Calculated properties

We ran HISS on a neutral W antisite on the Mo site in a sheet of WMoSe2Te2 (supercell of 36 atoms) and found that its electron affinity is 3.71 eV.

When the (010) surface of InGaB2As4 in P1 (5.5 Å film) is calculated with r²SCAN, the electron affinity is 5.11 eV.

When the (100) facet of GaAl4N5 in I-4, No. 82 (7.0 Å thick film) is calculated with GGA-PBEsol, the electron affinity is 5.31 eV.

When the (100) surface of MgTiO3 in P-1 (15.1 Å film) is calculated with r²SCAN, the electron affinity is 1.82 eV.

When a (001) film of AgBS2 (about 9 Å thick (on the ordered crystal's own axes), with Se for the outermost S) is calculated with HSE12, the electron affinity is 3.78 eV.

When Sn substituting for Zr in a sheet of Hf3Zr2Se10 (1 in 4) is calculated with HSEsol, the electron affinity is 5.49 eV.

When the (010) facet of ScIrO4 in P21/c, No. 14 (7.6 Å thick film) is calculated with HISS+SOC (remark: doubtful), the electron affinity is 6.33 eV.

We ran optPBE-vdW on the (100) facet of silver antimony sulfide (AgSbS2) in Pnma, No. 62 (6.2 Å thick film) and found that its electron affinity is 5.26 eV.

We ran r²SCAN+D3(BJ) on a sheet of PbMnBr4 in P2/m (2 layers) and found that its electron affinity is 3.63 eV.

When the (11-20) facet of Li4SrAs2 in R-3m, No. 166 (8.7 Å thick film) is calculated with DFT-LDA, the electron affinity is 2.83 eV.

We ran HISS+SOC on the (010) facet of AgCdGaTe3 in Cm, No. 8 (6.7 Å thick film) and found that its electron affinity is 3.76 eV.

When a nanosheet of SnGeSe4 in P21/m, No. 11 (1-layer) is calculated with r²SCAN+D3(BJ), the electron affinity is 5.57 eV.

We ran BEEF-vdW on the (100) facet of Fr2RbNbTe4 in I-42m, No. 121 (18.4 Å thick film) (remark: doubtful: the cells may differ in a second way, such as a distortion that only some of them made, so their differences needn't come from the stated change) and found that its electron affinity is 3.76 eV.

We ran r²SCAN+D3(BJ) on a nanosheet of W4SnS10 in Cm, No. 8 (1-layer) and found that its electron affinity is 5.53 eV.

We ran GGA-PBEsol on the (001) facet of monoclinic germania (7.0 Å thick film) and found that its electron affinity is 5.56 eV.

When the (100) facet of Ga5PAs4 in I-4m2, No. 119 (7.9 Å thick film) is calculated with WC, the electron affinity is 3.93 eV.

When the (010) surface of Y2ScGaN4 in C2/m (8.1 Å film) is calculated with HSE, the electron affinity is 2.05 eV.

When the (110) facet of Ba2SrCl6 in Immm, No. 71 (8.2 Å thick film) is calculated with HSE, the electron affinity is 1.50 eV.

When the (110) facet of lanthanum disilicate (La2Si2O7) in C2/m, No. 12 (17.0 Å thick film) is calculated with HISS, the electron affinity is 0.99 eV.

When the (001) surface of GeSi4 in I41/amd (13.7 Å film, hydrogen-capped) is calculated with HSE, the electron affinity is 3.67 eV.

When the (010) facet of Na2TlAs in P21/m, No. 11 (9.1 Å thick film) is calculated with HSE, the electron affinity is 2.78 eV.

When the (001) surface of Sr2SnS3 in C2/c (7.9 Å film) is calculated with r²SCAN+rVV10, the electron affinity is 1.48 eV.

When the (110) surface of In3NP2 in Cmc21 (7.7 Å film) is calculated with HSE, the electron affinity is 3.94 eV.

When the (10-10) facet of BaCoO2 in P3121, No. 152 (6.6 Å thick film) is calculated with HSE, the electron affinity is 1.51 eV.